HSE06 hybrid DFT predicts that a +2 charged peroxide defect (self-trapped holes) in melt-quenched amorphous InGaZnO₄ (270 K/ps) (on atoms within a few Å of an O site at the top of the valence band, originally bonded to Zn at 1.95 Å, In at 2.10 Å, Ga at 2.12 Å, Ga at 2.13 Å) (remark: a learned potential made the glass; not checked against measurements, and a related check on crystals missed; a single hole may be bound too weakly; one site in one model; includes a lasting rearrangement of the glass) has an effective U of the defect of -0.15 eV.